Calculated properties

Crystal & Symmetry & Method & Result & experiment \\
\hline
hexagonal Cu$_{2}$Ti & P6/mmm, No. 191 & HSE06 hybrid DFT & elastic constant C13 70.17 GPa; elastic constant C33 265.7 GPa; elastic constant C44 36.79 GPa; Poisson's ratio (Hill average) 0.307; longitudinal speed of sound in a polycrystal 5.455 km/s; transverse speed of sound in a polycrystal 2.877 km/s & - \\
LiNbO3-type MgO$_{3}$Si & - & DFT (PBEsol) & elastic constant C13 115.2 GPa; elastic constant C33 380.2 GPa; elastic constant C44 139.5 GPa; Poisson's ratio (Hill average) 0.236; longitudinal speed of sound in a polycrystal 10.39 km/s; transverse speed of sound in a polycrystal 6.107 km/s & MgO3Si (orthorhombic): Poisson's ratio 0.216 (single crystal, 298 K, Hill average from single-crystal elastic constants, Brillouin scattering); MgO3Si (perovskite, Pnma): longitudinal speed of sound 10.94 km/s (298 K), transverse speed of sound 6.69 km/s (298 K, isotropic average) \\
tetragonal HgTi$_{2}$ & I4/mmm, No. 139 & DFT (PBEsol) & elastic constant C13 99.61 GPa; elastic constant C33 158.3 GPa; elastic constant C44 71.57 GPa; Poisson's ratio (Hill average) 0.342; longitudinal speed of sound in a polycrystal 4.342 km/s; transverse speed of sound in a polycrystal 2.126 km/s & - \\
tetragonal BeOsSi & I4mm, No. 107 & DFT (PBEsol) & elastic constant C13 123.8 GPa; elastic constant C33 581.0 GPa; elastic constant C44 220.4 GPa; Poisson's ratio (Hill average) 0.189; longitudinal speed of sound in a polycrystal 6.869 km/s; transverse speed of sound in a polycrystal 4.253 km/s & - \\
rhombohedral Ca$_{2}$OS & R$\bar{3}$m, No. 166 & DFT (PBEsol) & elastic constant C13 46.82 GPa; elastic constant C33 150.3 GPa; elastic constant C44 59.78 GPa; Poisson's ratio (Hill average) 0.244; longitudinal speed of sound in a polycrystal 6.942 km/s; transverse speed of sound in a polycrystal 4.037 km/s & - \\
rhombohedral Be$_{3}$Cd$_{2}$S$_{3}$Se$_{2}$ & R3m, No. 160 & DFT (PBEsol) & elastic constant C13 43.73 GPa; elastic constant C33 170.0 GPa; elastic constant C44 27.08 GPa; Poisson's ratio (Hill average) 0.299; longitudinal speed of sound in a polycrystal 5.011 km/s; transverse speed of sound in a polycrystal 2.682 km/s & - \\
rhombohedral HgMg$_{2}$Te$_{5}$Zn$_{2}$ & R3m, No. 160 & DFT (PBEsol) & elastic constant C13 27.71 GPa; elastic constant C33 73.12 GPa; elastic constant C44 12.27 GPa; Poisson's ratio (Hill average) 0.338; longitudinal speed of sound in a polycrystal 3.389 km/s; transverse speed of sound in a polycrystal 1.675 km/s & - \\
tetragonal AlCuPt$_{2}$ & I4/mmm, No. 139 & DFT (PBEsol) & elastic constant C13 191.1 GPa; elastic constant C33 265.6 GPa; elastic constant C44 104.4 GPa; Poisson's ratio (Hill average) 0.335; longitudinal speed of sound in a polycrystal 4.748 km/s; transverse speed of sound in a polycrystal 2.364 km/s & - \\
tetragonal NiRh$_{2}$Sc & P4/mmm, No. 123 & BEEF-vdW & elastic constant C13 140.6 GPa; elastic constant C33 211.2 GPa; elastic constant C44 98.57 GPa; Poisson's ratio (Hill average) 0.308; longitudinal speed of sound in a polycrystal 5.427 km/s; transverse speed of sound in a polycrystal 2.856 km/s & - \\
tetragonal C$_{5}$PbSi$_{4}$ & I$\bar{4}$, No. 82 & DFT (PBEsol) & elastic constant C13 123.9 GPa; elastic constant C33 337.7 GPa; elastic constant C44 195.5 GPa; Poisson's ratio (Hill average) 0.190; longitudinal speed of sound in a polycrystal 8.515 km/s; transverse speed of sound in a polycrystal 5.267 km/s & - \\
tetragonal Cu$_{2}$RuW & I$\bar{4}$m2, No. 119 & DFT (PBEsol) & elastic constant C13 210.8 GPa; elastic constant C33 397.1 GPa; elastic constant C44 97.16 GPa; Poisson's ratio (Hill average) 0.379 & - \\
rhombohedral As$_{2}$BaLi$_{4}$ & R$\bar{3}$m, No. 166 & DFT (PBEsol) & elastic constant C13 12.05 GPa; elastic constant C33 86.07 GPa; elastic constant C44 24.04 GPa; Poisson's ratio (Hill average) 0.184; longitudinal speed of sound in a polycrystal 4.580 km/s; transverse speed of sound in a polycrystal 2.849 km/s & - \\
tetragonal AsBrMgSr & P4/nmm, No. 129 & DFT (PBEsol) & elastic constant C13 24.00 GPa; elastic constant C33 46.71 GPa; elastic constant C44 10.95 GPa; Poisson's ratio (Hill average) 0.308; longitudinal speed of sound in a polycrystal 3.673 km/s; transverse speed of sound in a polycrystal 1.934 km/s & - \\
CsIF6 & R-3m & HSE06 hybrid DFT & elastic constant C13 4.55 GPa; elastic constant C33 13.00 GPa; elastic constant C44 2.17 GPa; Poisson's ratio (Hill average) 0.371; longitudinal speed of sound in a polycrystal 1.708 km/s; transverse speed of sound in a polycrystal 0.773 km/s & - \\
tetragonal RuSiV & I4mm, No. 107 & DFT (PBEsol) & elastic constant C13 194.1 GPa; elastic constant C33 313.4 GPa; elastic constant C44 125.0 GPa; Drude plasma energy (mean over directions) 4.382 eV; Drude plasma energy (in the basal plane) 4.183 eV; Drude plasma energy (along c) 4.755 eV & - \\
WMoSi2 & P4mm & DFT (PBEsol) & elastic constant C13 172.4 GPa; elastic constant C33 425.4 GPa; elastic constant C44 209.1 GPa; Drude plasma energy (mean over directions) 3.382 eV; Drude plasma energy (in the basal plane) 3.416 eV; Drude plasma energy (along c) 3.314 eV & - \\